Computed values

When IF5⁺ → IF4⁺ + F (gas phase) is calculated with ωB97M-V//ωB97X-D3(BJ) (remark: not checked against measurements), the energy change on dissociation at 0 K is 0.82 eV.
We ran B2GP-PLYP-D3(BJ)//ωB97X-D3(BJ) on the gas-phase ion-pair dissociation e⁻ + WFCl2 → WCl2⁺ + F⁻ + e⁻ (remark: not checked against measurements) and found that its thermochemical onset at 0 K is 10.32 eV.
When As-site H in In3AlAs4 (space group #215) (ordered alloy) is calculated with r2SCAN+rVV10 with HSE06 band edges, the highest stable charge q is 2 e and the lower end of the stable charge-state range is 0.00 e.
We ran ωB97M-V//r2SCAN+rVV10 on CO adsorbed on α-quartz SiO2(0001) with 9.7 × 10¹⁴ geminal silanols per cm² (molecularly adsorbed at 0.70 per nm²) (remark: the same calculation in r2SCAN+rVV10 missed its lab check) and found that its Ead (negative values indicate attraction to the surface) is -0.17 eV.
We ran PBE0-D3(BJ) on r2SCAN+rVV10 geometries on one Ar atom in amorphous SiBCN with 8% H (modelled as Si28B24N54C8H10) (at one cell's bottleneck, in a ring of 4 Si, 4 B, 2 C and 6 N atoms, centred 1.71 Å from the nearest atom of the undisturbed glass, closest contact Ar to H 2.22 Å) (remark: not checked against measurements; the glass is a bond-switching model) and found that its Ea for permeation (highest transition state on the easiest route through the glass vs. the free gas) is 1.35 eV and its migration barrier from the lowest-energy site to the highest saddle point on the most favorable path through the glass is 1.62 eV.
We ran r2SCAN+rVV10 on the ligand transfer F* + AlCl2(CH3) → Cl* + AlFCl(CH3), which hands Cl to a top Hf atom (originally bonded to 5 F and 1 O) on amorphous HfO2 (6.7 F nm⁻²) (simulation cell with a 1.19 nm² cross-section parallel to the surface) (remark: not checked against measurements; one patch of a glass that a learned potential made; the surface is metastable, as it has a lower form) and found that its binding energy of the reactant on the surface before reaction (negative if bound) is -2.22 eV, its reaction energy from the separated reactants to the separated products is 0.01 eV, its reaction energy from the separated reactants to the adsorbed products, before desorption is -2.10 eV and its desorption energy of the volatile product is 2.11 eV.
When As-site Te in GaAs (+1 charge state, 1 × 10²⁰ defects per cm³, excluding phonon scattering by free carriers) is calculated with r2SCAN + T-matrix and Boltzmann transport (remark: this method missed its lab check on dopants that give free carriers; the defect's scattering is probably a little low), the κ_lat at 300 K with boundary scattering (L = 20 nm) is 6.23 W/(m·K), the κ_lat at 300 K with boundary scattering (L = 100 nm) is 13.1 W/(m·K) and the κ_lat at 300 K with boundary scattering (L = 1000 nm) is 23.3 W/(m·K).
When a surface W atom (bonded to H and 10 W, and to Br of the adsorbate; 0.1 Å above the adsorbate-free surface's top heavy atom) beside reacted HBr (split into Br (on W) and H (on W)) on bare W(110) slab (areal coverage of 0.88 per square nanometer) is calculated with PBEsol ΔSCF on r2SCAN+rVV10 geometries (remark: its lab check passed, but had no case like this; other products may be lower), the binding energy Eb of the tungsten 4f7/2 level with respect to the Fermi energy after calibration to one experimental line is 31.37 eV and the EB(W 4f7/2) − EB(substrate W 4f7/2) is -0.02 eV.
When Mg-doped InAs (F-43m, 5.6×10²⁰ cm⁻³, 3.12% of In sites substituted) (ordered neutral dopants, r2SCAN+rVV10 lattice parameters of the pristine host, spin-orbit coupling neglected) is calculated with TASK on r2SCAN geometries (remark: not checked against measurements), the energy shift of the top of the valence band on doping, with the cores of the host atoms lined up is 0.027 eV, the valence-band-edge spectral weight after doping is 99 %, the fraction of the valence band edge state on magnesium is 0.2 %, the ΔEC on doping (host-core aligned) is 0.114 eV, the Bloch spectral weight of the CB edge is 97 % and the Mg character of the CBM is 0.3 %.
When a near-interface C dangling bond backed by three Si, Al2O3 on 4H-SiC(0001) (depth 1.0 Å in the 4H-SiC, Al2O3 on C-face (000-1), interface 2) is calculated with TASK (remark: one site in one model; shallow levels aren't counted), the stable charge state at the VBM of 4H-SiC is 0.00 e and the stable charge state for EF at the 4H-SiC conduction band minimum is -1 e.
We ran transition-state theory on r2SCAN+rVV10 on the reaction O-H* + RuCp2 → O-Ru(C5H5)* + CpH (RuCp2 = bis(cyclopentadienyl)ruthenium) on hydroxylated monoclinic ZrO2(-111), with 4.5 bridging OH per nm² (1.33 nm² cell, gas at 10 Pa) (remark: this method missed its lab check on sticking probabilities; an upper limit) and found that its log10 of the net turnover frequency in s⁻¹ at 150 °C, neglecting competing reactions is -14.3, its log10 of the net turnover frequency in s⁻¹ at 250 °C, neglecting competing reactions is -11.6, its log10 of the net turnover frequency in s⁻¹ at 350 °C, neglecting competing reactions is -9.8 and its log10 of the net turnover frequency in s⁻¹ at 450 °C, neglecting competing reactions is -8.5.
We ran RPBE//rev-vdW-DF2 on CH3CH2CH2N(CH3)CH3 adsorbed on Al-terminated θ-CuAl2(001) (remark: the same calculation in rev-vdW-DF2 missed its lab check) and found that its adsorption energy, with more negative values meaning stronger binding is -0.07 eV and its formation energy referenced to gas-phase CH4, NH3 and H2 is 4.69 eV.
When gaseous CuCp(thf)⁺ (doublet, cation of: (cyclopentadienyl)(tetrahydrofuran)copper) is calculated with ωB97X-D3(BJ), the shortest Cu–C bond length (central atom to ligand) is 2.190 Å, the longest Cu–C distance from the central atom to a ligand is 2.262 Å, the Cu-O internuclear distance is 1.908 Å and the θ(Cp-Cu-O) is 175 °.
When the second transition state in the aqueous cleavage of the Ga-O bond of Ga(OH)2(H2O)-OIn(OH)2(H2O) (a cluster model of an oxide of In, Ga, Zn or Sn, such as IGZO or ITO) by HF with H3O⁺ (3 further explicit waters, etchant at 1 mol/L, its parts already together, a path on which the metal first binds the new group; at this point: H transfer) is calculated with B3LYP-D4/C-PCM, the d(Ga–O) for the bond to the leaving group is 2.173 Å and the imaginary frequency magnitude is 360 1/cm.
When a Si dangling bond (backed by three Si) with added H near the interface of nitrided SiO2 on Si(001) (1.4 Å on the silicon side of interface no. 1) is calculated with HSE (remark: one site in one model), the M_tot (spin) for charge state 0 is 0.00 Bohr magnetons.
We ran LDA on PBEsol geometries on randomly placed interstitial O atoms in Ru (space group #194) (defect-to-lattice-site ratio 12.0:100) and found that its DOS at EF is 0.81 states/(eV atom).